Task: estimate the optB86b-vdW result for a bilayer of GaSe-type Ga2SSe (Se-Ga-Ga-S from the bottom) on ZrS2 sliding from AbC AbbA to AbC BccB stacking (stacking sequence read from the bottom up, capital letters denote anions, lattice-matched by strain) (remark: not checked against measurements).
Answer: a 3.669 Å, change in the vacuum-to-vacuum electric potential difference, top minus bottom -35.6 mV and half the magnitude of the change in 2D out-of-plane polarization on switching 0.158 pC/m

Task: estimate the r2SCAN on HSE06 geometries result for a pair made of a chlorine substitutional on carbon and a vanadium substitutional on silicon in 4H-SiC (4H polytype, charge -1, spin 3/2, on the hexagonal site of C and the hexagonal site of Si, about Cs symmetry, nucleus: Cl with 2 Si at 2.19 to 2.20 Å and 1 V at 2.34 Å, part of the defect, 2.34 Å from the atom with the most spin) (remark: the sign means little, as η is near 1).
Answer: ³⁵Cl NQCC 19.8 MHz

Task: estimate the HSE06 result for amorphous gallium zinc oxide (5:1 Ga:Zn) with one O replaced by F (O site, d(Ga–O) = 1.83, 1.84, 1.92 Å in the defect-free cell) (remark: a learned potential made the glass; not checked against measurements; one site in one model; one of its charges may have a lower form; the ion has left its site, so it's more like an interstitial near a neutral vacancy; includes a lasting rearrangement of the glass).
Answer: trap depth Ec − Et (+/−) 0.18 eV

Task: estimate the rev-vdW-DF2 on r2SCAN+rVV10 geometries result for the reaction Al-O + CH3OH → Al-OCH3 + H-O of one molecule with one Al-O bond in a-LaAlO3 (local environment of one typical 1.81 Å bond: 4 O around the attacked Al, 2 Al and 2 La around the departing O, with angles of 94°, 97° and 158° to the bond at the latter) (remark: barely checked against measurements; a learned potential made the glass; other bonds change too; probably about 0.2 eV too low, to judge by coupled cluster on molecules; the search is unsure in glasses with a metal; the attacked bond doesn't fully break).
Answer: energy of the activated complex relative to the free gas and the bare glass 3.16 eV

Task: estimate the r²SCAN result for an O atom (bonded to 3 Ga; 1.82 Å from the defect) at an O vacancy (charge +2; the missing O was bonded to 3 Ga; nearest metals Ga at 1.7 Å, Ga at 2.1 Å, Ga at 2.8 Å, Ga at 3.1 Å and Ga at 3.6 Å) in amorphous Ga2O3 (remark: not checked against measurements; a learned potential made the glass; includes a lasting rearrangement of the glass; without the cell's charged background, about 0.2 eV higher per unit of positive charge; with the core hole its sign may differ).
Answer: initial-state O 1s core-level binding energy shift relative to the O average in the defect-free film 1.47 eV and defect-induced initial-state shift in the O 1s binding energy of the same atom 1.33 eV

Q: What does ωB97M-V/C-PCM//B3LYP-D4 with no outer waters give for the uptake of one C7H6O3 by aqueous [WO3(OH)]⁻ to form [WO2(C7H4O3)(OH)(H2O)]⁻ (ligand, in any protonation state: salicylate) (remark: not checked against measurements, and ωB97M-V/SMD's mean absolute error on binding constants is 9.3 log units)?
A: The logarithm of the equilibrium constant (log_10 K) at 25 °C is 4.3.

Task: estimate the r2SCAN + Kubo-Greenwood on PBEsol geometries result for randomly placed Rh atoms on Ni sites in NiSi (space group Pnma) (12.0 per 100 lattice sites, or 24% of the Ni sites, atoms at rest, averaged over directions) (remark: a cell changed shape, which a film might not allow).
Answer: residual resistivity ρ0 45.2 micro-ohm cm and residual electrical resistivity normalized by defect concentration 3.8 μΩ cm per % of sites

Task: estimate the r²SCAN result for an O atom (bonded to 4 In at 2.15 to 2.29 Å) in amorphous oxide of In and Ga in the atomic ratio 3:1 (non-defective cell, melt-quench realization 6) (remark: such values missed their lab check; a learned potential made the glass).
Answer: oxygen-17 quadrupolar coupling C_Q 2.41 MHz and EFG tensor asymmetry 0.17

Task: estimate the r²SCAN result for an O atom (bonded to 2 In, 1 Ga and 1 Zn; 2.86 Å from the defect) at an O vacancy (charge 0; the missing O was bonded to 1 In and 2 Ga; nearest metals Ga at 1.1 Å, Ga at 1.7 Å, In at 2.6 Å, In at 3.0 Å and Zn at 3.3 Å) in amorphous In-Ga-Zn oxide (In:Ga:Zn = 2:1:1) (remark: not checked against measurements; a learned potential made the glass; with the core hole its sign may differ).
Answer: initial-state O 1s core-level binding energy shift relative to the O average in the defect-free film 0.38 eV and defect-induced initial-state shift in the O 1s binding energy of the same atom -0.12 eV

Task: estimate the r2SCAN+rVV10 result for Hf0.5Zr0.5O2 (orthorhombic, Pca21, polar) with 1.56% of the anions replaced by S (fully relaxed, one Hf16Zr16O63S special quasirandom structure (SQS), single-domain, x_1 along the long axis and x_3 along P, with P referenced to fluorite).
Answer: clamped-ion piezoelectric constant e33 0.62 C/m², internal-strain term of e33 -2.19 C/m² and frozen-ion elastic constant C33 426 GPa

Task: estimate the LAK ΔSCF on r2SCAN geometries result for an In atom (neighbours O at 2.08, 2.10, 2.16 and 2.20 Å; H at 1.88 Å; nearest metal In at 3.23 Å; 1.88 Å from the defect) at an O vacancy holding one H (charge +1; as H on metal; the missing O was bonded to 3 In; nearest metals In at 2.1 Å, In at 2.2 Å, In at 2.3 Å, In at 3.1 Å and In at 3.2 Å) in amorphous In2O3 (remark: not checked against measurements; a learned potential made the glass; without the cell's charged background, about 0.2 eV higher per unit of positive charge).
Answer: ΔBE(In 3d) relative to the In mean in the defect-free film 0.03 eV

Task: estimate the transition-state theory on RPBE//r2SCAN+rVV10 result for the reaction O-VOCl2* + H2O → O-VCl2(OH)2* (addition across a double bond; following O-H* + VOCl3 → O-VOCl2* + HCl; the grafted V is bonded to one O of the surface) on α-cristobalite SiO2(101) with 4.9 single Si-OH groups per nm² (in-plane supercell area 1.63 nm²) (remark: not checked against measurements).
Answer: common logarithm of the barrier-crossing frequency per free site, in s⁻¹, from the gas at 1 Torr and 100 °C -12.6, common logarithm of the barrier-crossing frequency per free site, in s⁻¹, from the gas at 1 Torr and 200 °C -9.9, common logarithm of the barrier-crossing frequency per free site, in s⁻¹, from the gas at 1 Torr and 300 °C -8.1, common logarithm of the barrier-crossing frequency per free site, in s⁻¹, from the gas at 1 Torr and 400 °C -6.8, log k (base 10, s⁻¹) referenced to the adsorbed state, T = 100 °C -6.3 and log k (base 10, s⁻¹) referenced to the adsorbed state, T = 200 °C -2.6

Q: What does RPBE//rev-vdW-DF2 give for cleavage of TiI4* into TiI3* + I* on an Al3Ti(110) slab terminated by Al and pre-covered by 5.7 C2H5 per nm² (slab cell with a surface area of 1.4 nm²) (remark: the saddle has no imaginary mode on a rigid slab; the program warned about an electronic state; the layer rearranges into a higher form than its reference, and a lower one may exist; the reactant is unbound in this method, so this means little)?
A: The reaction barrier measured from the adsorbed reactant is 1.96 eV.

Q: What does G0W0@ωB97X-D3(BJ)//ωB97X-D3(BJ) give for gaseous Ru(OH)3 (name: trihydroxoruthenium) (remark: not checked against measurements)?
A: The BE of occupied level 1 (levels counted from the highest, degeneracies grouped) is 8.9 eV, the BE of occupied level 2 (levels counted from the highest, degeneracies grouped) is 9.2 eV, the BE of occupied level 3 (levels counted from the highest, degeneracies grouped) is 9.3 eV, the BE of occupied level 4 (levels counted from the highest, degeneracies grouped) is 11.5 eV, the BE of occupied level 5 (levels counted from the highest, degeneracies grouped) is 12.0 eV and the BE of occupied level 6 (levels counted from the highest, degeneracies grouped) is 13.0 eV.

Task: estimate the r²SCAN result for Se_O in α-NbO2 (occupying 16f with 3 Nb neighbours at an average 2.04 Å) (remark: this charge state isn't settled).
Answer: Bader charge of the Se atom in charge state +2 -0.76 e

Task: estimate the r2SCAN+rVV10 result for the reaction W-O + HBr → W-Br + H-O of one molecule with one W-O bond in a-WO3 (reacted configuration for one typical 1.91 Å bond, starting first shell of attacked W: 5 O, of departing O: 2 W, starting angle at O 108°) (remark: a learned potential made the glass; its cells are open ones, with large voids; the attacked bond doesn't fully break).
Answer: net Bader charge of the tungsten atom under attack 2.92 e, Bader charge q(O) of the leaving atom -1.20 e, net Bader charge on the reacting molecule's Br -0.53 e and atoms-in-molecules (AIM) net charge of the transferred hydrogen 0.64 e

Q: What does r2SCAN+rVV10 give for an unsupported 6-cation-layer (001) slab cleaved from ferroelectric o-ZrO2 (Pca21) (polar c axis, 1×2 cell, 2 OH⁻ on the P+ face and 2 H⁺ on the P− face, 2 Sc_Zr + 1 V_O per 53 Å² cell, Sc in the outermost cation layer of the P+ face) (remark: not checked against measurements; includes a lasting rearrangement of the host; sensitive to the arrangement of H)?
A: The vacuum-level offset of the doped film minus that of the undoped film (positively polarized surface relative to negatively polarized surface) is 0.14 eV.

Task: estimate the r2SCAN+rVV10 result for one W adatom on W(110) with substitutional Ag at x = 0.25 in the first atomic layer (remark: the added element's arrangement is assumed).
Answer: minimum adatom–W distance in the ground-state adsorption geometry 2.45 Å, vertical distance above the outermost atom of the clean surface, at the minimum-energy site 1.36 Å, atoms-in-molecules (AIM) charge at the lowest-energy site -0.13 e and absolute Hirshfeld spin moment of the adatom at its most stable site 0.00 μB

Q: What does r2SCAN on HSE06 geometries give for C_O–Sr_Hf in baddeleyite-type HfO2 (charge -1, spin 1/2, on the O site with 3 Hf at a mean 2.08 Å, about C1 symmetry, nucleus: Hf with 6 O at 2.02 to 2.29 Å and 1 C at 2.25 Å, 2.25 Å from the atom with the most spin)?
A: The ∫(ρ↑ − ρ↓) dV over the atom's Voronoi cell is 0.009 electrons.

Task: estimate the RPBE ΔSCF on r2SCAN+rVV10 geometries result for a Si atom (in ClH2Si; bonded to 2 H and Cl, and to Pt of the surface) of the adsorbed product of the step SiH2Cl2 → SiH2Cl* + Cl* on bare Pt(111) slab (surface coverage 0.94 nm⁻²) (remark: not checked against measurements; the program warned about the relaxation's electronic state; the product may have lower forms).
Answer: Si 2p3/2 CLS (reference: Si bonded to 2 H and 2 Cl in SiH2Cl2 gas, adsorbate-free surface WF added) -2.98 eV

Q: What does DD-PBE0 on HSE06 geometries give for C_N–V_B in cubic BN (charge -1, spin 1/2, about Cs symmetry, nucleus: B with 4 N at 1.52 to 1.59 Å, 1.52 Å from the atom with the most spin, mean of 2 alike, the higher in isotropic coupling's size of 2 such)?
A: The a_iso(¹¹B) is -12.6 MHz, the axial part b of the boron-11 hyperfine tensor (where A∥ = a + 2b) is 1.93 MHz, the CQ(¹¹B) is -0.56 MHz and the ∫(ρ↑ − ρ↓) dV over the atom's Voronoi cell is -0.004 electrons.

Q: What does r²SCAN give for an In atom (with a share of the trapped electrons; neighbours O at 2.22, 2.27, 2.34 and 2.39 Å; H at 2.12 Å; nearest metal In at 2.84 Å; 1.73 Å from the defect) at an O vacancy holding one H (charge -1; as H on metal; the missing O was bonded to 2 In and 2 Zn; nearest metals In at 1.7 Å, Zn at 1.9 Å, In at 2.1 Å, Zn at 2.4 Å and Ga at 3.4 Å) in a-InGaZnO4 (cooling rate 3 K/ps) (remark: a learned potential made the glass; it may ionize in a larger cell; metals trap two of the electrons, and in HSE06 such forms are almost never as stable as charge +1)?
A: The additional s electron count in the atom's sphere compared with its defect-free value is 0.11.

Task: estimate the r2SCAN on HSE06 geometries result for Al_Ge–Si_Ge in argutite (GeO2) (charge 0, spin 1/2, about Cs symmetry, nucleus: Al with 6 O at 1.84 to 2.01 Å, part of the defect, 2.01 Å from the atom with the most spin) (remark: the isotropic part lacks core polarization).
Answer: ²⁷Al isotropic hyperfine coupling constant -11.7 MHz and b(²⁷Al) = (A∥ − A_iso)/2 0.47 MHz

Q: What does HSE06 give for S_Si–Ni_i in diamond cubic Si (charge +1, spin 1/2, about C1 symmetry, nucleus: Si with 1 S at 2.32 Å and 3 Si at 2.34 to 2.37 Å, 4.21 Å from the atom with the most spin)?
A: The ∫(ρ↑ − ρ↓) dV over the atom's Voronoi cell is 0.049 electrons, the Ns↑ − Ns↓ in the atom's PAW sphere is 0.001 electrons, the atomic p spin population ρp (PAW sphere) is 0.016 electrons and the d contribution to the site's PAW-sphere spin magnetisation is 0.001 electrons.